Computed values

- Se1 Te3 (Im-3m): r²SCAN+rVV10 CIE L* 99, CIELAB a* 0.00, b* (CIELAB color) 0.00, C* (CIELAB color) 0.00
- Ba2 Ga7 Si1 (P-4m2): r2SCAN meta-GGA stiffness coefficient c11 85.3 GPa, stiffness coefficient c12 44.6 GPa, stiffness coefficient c13 35.3 GPa, stiffness coefficient c33 99.8 GPa, stiffness coefficient c44 51.2 GPa, stiffness coefficient c66 38.4 GPa